Calculated properties

| compound | space group | system | functional | HSE06 electron DOS effective mass [m_e] |
|---|---|---|---|---|
| rhombohedral NaHoS2 | R-3m | carriers: electrons | PBEsol, with HSE06's band energies | 1.28 |
| rhombohedral RbRhTe2 | R-3m | carriers: electrons | PBEsol, with HSE06's band energies | 0.89 |